DFT results

Within r2SCAN, Nd7Mn9O28 (#6) is found to have a ρ of 6.34 g/cc and a decomposition energy (negative if stable) of 21 meV atom⁻¹.

Within r2SCAN, Fe2ZnAl3 (#38) (no spin) is found to have a ρ of 5.73 g/cc, a cohesive energy Ec of 3.67 eV per atom and a DOS at the Fermi level of 0.441 per eV per atom.

Within r2SCAN, Tc2GaAlGe2 (#99) is found to have a ρ of 8.52 g/cc, a decomposition energy (negative if stable) of 1 meV atom⁻¹ and a cohesive energy Ec of 4.81 eV per atom.

Within r2SCAN, BiIr2SbS2 (#4) is found to have a ρ of 11.22 g/cc, a decomposition energy (negative if stable) of 6 meV atom⁻¹ and a cohesive energy Ec of 4.60 eV per atom.